With r²SCAN+rVV10, we obtain for Fm-3m Cu(111) on R3c LiTaO3(11-20) (remark: this method failed a lab check: work of separation) a W<sub>sep</sub> of 0.96 J m⁻².

With r²SCAN with hybrid band edges, we obtain for the 4H-SiC–a-Ga<sub>0.9</sub>Ba<sub>0.1</sub>O<sub>1.45</sub> interface (remark: a learned potential made the glass; this method failed a lab check: barrier for electrons) a conduction-band offset ΔE<sub>c</sub> (Ga<sub>0.9</sub>Ba<sub>0.1</sub>O<sub>1.45</sub> minus 4H-SiC) of -0.601 eV.

With r²SCAN+rVV10 with HSE06 band edges, we obtain for R-3m Ba<sub>3</sub>As<sub>2</sub>O<sub>8</sub>(0001) on F-43m InP(110) a barrier height for holes going from Ba<sub>3</sub>As<sub>2</sub>O<sub>8</sub> to InP of -2.22 eV and a barrier height for electrons going from InP to Ba<sub>3</sub>As<sub>2</sub>O<sub>8</sub> of 2.67 eV.

With r²SCAN+rVV10, we obtain for a P4<sub>2</sub>/nmc HfO<sub>2</sub>(001)/P-6m2 WC(10-10) junction (remark: this method missed its lab check) a total (electronic + ionic) dielectric constant of the film's bulk phase along the interface normal of 16.9 and a bulk high-frequency dielectric constant of the film material along the film normal of 4.48.